Calculated properties

a shorted capacitor of polar (Pca21) Hf0.5Zr0.5O2 (111) between Ru(0001) electrodes (6 cation planes thick, ordered alloy, hcp Ru strained to fit the film, abrupt single-domain model, polarization counted from cubic fluorite, with W in place of the metal of the electrode's first plane at its top interface, polarized toward the top interface, planes counted from the interface that the polarization points away from) was studied in r2SCAN+rVV10 (remark: not checked against measurements; the film became distorted at an interface), where its mean Bader charge per cation in cation plane 1 equals 2.56 e, its mean Bader charge per cation in cation plane 2 equals 2.67 e, its mean Bader charge per cation in cation plane 3 equals 2.67 e, its mean Bader charge per cation in cation plane 4 equals 2.67 e, its mean Bader charge per cation in cation plane 5 equals 2.67 e and its mean Bader charge per cation in cation plane 6 equals 2.39 e.
Within HSE06 on r2SCAN geometries, an O atom (bonded to 4 Ga; 2.75 Å from the defect) at an O vacancy holding one H (charge +1; as H on metal; the missing O was bonded to 1 In and 2 Ga; nearest metals Ga at 1.6 Å, In at 2.3 Å, Ga at 2.7 Å, Ga at 2.9 Å and Ga at 3.2 Å) in amorphous oxide of In and Ga in the atomic ratio 1:5 (remark: such values missed their lab check; a learned potential made the glass; includes a lasting rearrangement of the glass) is found to have a nuclear quadrupole coupling constant C_Q of ¹⁷O of -3.34 MHz.
Within r2SCAN+rVV10, an unsupported 10-cation-layer slab model of the rutile (P42/mnm) TiO2 (001) surface (2×2 lateral cell, per face 2 × 3 O taken out and 2 × 2 N put in their place, per 84 Å² cell) (remark: not checked against measurements) is found to have a ⟨d_bond⟩ in cation layer 7 from the higher-E_vac face of 1.937 Å, a ⟨d_bond⟩ in cation layer 8 from the higher-E_vac face of 1.947 Å, a ⟨d_bond⟩ in cation layer 9 from the higher-E_vac face of 1.916 Å and a ⟨d_bond⟩ in cation layer 10 from the higher-E_vac face of 1.868 Å.
A defect pair of Be substituting for Si and Sc substituting for Si (Be_Si–Sc_Si) in 4H-SiC (4H polytype, charge -2, spin 1/2, on the hexagonal site of Si and the quasi-cubic site of Si, about Cs symmetry, nucleus: Sc with 5 C at 2.10 to 2.79 Å, part of the defect, 2.11 Å from the atom with the most spin) was studied in HSE (remark: transition-metal guests' couplings missed their lab check), where its ⁴⁵Sc isotropic hfc constant equals 98.0 MHz and its axial ⁴⁵Sc HFC parameter b (A_∥ = A_iso + 2b) equals 32.2 MHz.
Within scalar-relativistic ωB97M-V, an isolated pair of neutral Hf and Tl atoms (lowest electronic state found, relative to the separate atoms) (remark: not checked against measurements; lacks spin-orbit coupling, which matters here) is found to have an interatomic potential energy U(r) at r = 1.2 Å of 135.8 eV, an interatomic potential energy U(r) at r = 1.3 Å of 89.98 eV, an interatomic potential energy U(r) at r = 1.4 Å of 60.42 eV, an interatomic potential energy U(r) at r = 1.5 Å of 40.96 eV, an interatomic potential energy U(r) at r = 1.6 Å of 27.64 eV and an interatomic potential energy U(r) at r = 1.8 Å of 12.20 eV.
initially bare TaN(100) in its cubic phase, after O-for-N substitution of 5.2 N per nm² at 2 O per N (0.77 nm² surface cell) was studied in r2SCAN+rVV10 (remark: a rebuilt layer, which a real surface needn't reach; the slab may be too thin; the starting surface has a lower form), where its number of broken back bonds per cell equals 12.
Within HSE, amorphous indium zinc oxide (In:Zn = 1:1 in atomic ratio) with interstitial oxygen (at a site where it rests at charge 0 as a peroxide ion, with O bonded to Zn at 1.99 Å, In at 2.13 Å, Zn at 2.46 Å, and O bonded to Zn at 1.94 Å, In at 2.42 Å, Fermi level at the conduction band minimum, against ½O2) (remark: a learned potential made the glass; not checked against measurements, and a related check on crystals missed; a single hole may be bound too weakly; one site in one model; a lower form of another sort isn't counted) is found to have an E^f (q = -1) of 0.50 eV.
Within r2SCAN ΔSCF on r2SCAN+rVV10 geometries, a C atom (in C6H5CoO; bonded to H, 2 C and Co; one of 5 alike) of the adsorbed product of the step CoCp(CO)2 → Co(C5H5)(CO)* + CO* on adsorbate-free Pt (111) facet (0.94 nm⁻² coverage) (remark: its lab check passed, but had no case like this; not fully relaxed in its magnetic state; the product may have lower forms) is found to have a C 1s binding energy (referenced to the Fermi level, calibrated to one measured line) of 284.10 eV.
the intermediate in the aqueous cleavage of the Si-N bond of SiH(OH)2-NHSiH3 (a cluster model of silicon nitride) by HF with HCl (3 further explicit waters, etchant at 1 mol/L, its parts already together, associative path; at this point: adduct) was studied in ωB97M-V/SMD//B3LYP-D4, where its Wiberg bond order (WBO) of the silicon–nitrogen bond to the leaving group equals 0.38, its IAO atomic charge at the Si centre equals 1.67 e, its leaving-nitrogen IAO charge equals -0.95 e and its bond order (Wiberg) of the new Si–F linkage equals 0.51.
neutral Ta–O bond hydrolysis in TaO(OH)2–OTaO(OH)2 (Ta2O5 cluster model) in water (3 extra explicit H2O, pure water, hydrolysis reaction) was studied in r2SCAN-D4/SMD//B3LYP-D4 (remark: this method missed its lab check; the change with temperature is unreliable; the metal has fewer neighbors than in many solids, so may react far more easily than its film; the metal may hold too few waters; ωB97M-V's barriers on metals are below measured ones; forms with a further bridge, which can be much lower, were left out), where its log10 of the per-bond transition state theory rate in s⁻¹ at 80 °C in pure H2O equals 4.7 and its log10 of the per-bond transition state theory rate in s⁻¹ at 160 °C in pure H2O equals 6.1.
Within HSE06 ΔSCF on r2SCAN+rVV10 geometries, a surface Ga atom (bonded to H and 3 N; 0.1 Å above the adsorbate-free surface's top heavy atom) beside reacted GeH4 (split into GeH3 (on N) and H (on Ga)) on bare, unpassivated (10-10) GaN (1.01 nm⁻² coverage) (remark: its lab check passed, but had no case like this; its calibration, in a metal, may not carry over; other products may be lower) is found to have a Ga 2p3/2 core-level binding energy (CLBE, from the surface's pre-adsorption vacuum level, aligned to one measured peak) of 1121.88 eV.
C on O's site next to Ca on Hf's site in monoclinic HfO2 (space group P21/c) (charge -1, spin 1/2, on the O site with 3 Hf at a mean 2.08 Å, about C1 symmetry, nucleus: O with 3 Hf at 2.04 to 2.14 Å, 2.72 Å from the atom with the most spin) was studied in r2SCAN on HSE06 geometries, where its Voronoi spin population of the atom equals 0.033 electrons.